First-principles data

[r2SCAN+U] ErCrTeO6 (space group P-31c) (remark: 4f levels left out): theoretical minimum direct band gap = 3.36 eV
[DFT (r2SCAN)] LiAlGeO4 (space group No. 74): bulk modulus B = 189 GPa
[hybrid DFT (HSE06)] BeSiO3 (space group No. 57): volume per atom = 11 Å3/atom
[r2SCAN+rVV10] Sn2SbS2I3 (space group No. 36): volume per atom = 32 Å3/atom
[DFT (r2SCAN)] NaBe4SbO7 (space group No. 216): mass density = 4.29 g cm⁻³, E_hull (compound itself excluded from the hull) = -23 meV/atom, cohesive energy = 5.52 eV per atom; vs measured: NaBe4SbO7 (swedenborgite, P63mc): density 4.28 g/cm³ (calculated from X-ray cell)
[DFT (r2SCAN)] CuCr3VS6 (space group No. 146): magnetization M = 0.0 μB/atom
[r2SCAN+U] Yb2InTaO6 (space group R3): mass density = 9.47 g cm⁻³, E_hull (compound itself excluded from the hull) = 128 meV/atom
[r2SCAN fit to orders, Monte Carlo] Cs2Co2O5 (space group No. 165), transition: Néel: T_N (fit to magnetic configurations) = 885 K
[DFT (r2SCAN)] K3V(O2)4 (space group No. 121): mass density = 2.88 g cm⁻³, cohesive energy = 3.93 eV per atom
[r2SCAN+rVV10] MnSbSe2I (space group C2/m): mass density = 5.68 g cm⁻³, E_hull (compound itself excluded from the hull) = -2 meV/atom, cohesive energy = 3.22 eV per atom
[hybrid DFT (HSE06)] Hf2ZrO6 (space group Pmn21): theoretical VBM–CBM gap = 5.2 eV
[the study of doping limits (r2SCAN+rVV10, against HSE06's band edges)] Hg2SnSe4 (space group No. 82): p-type doping limit relative to the valence band maximum = 0.36 eV, n-type doping limit below the conduction band minimum = -0.46 eV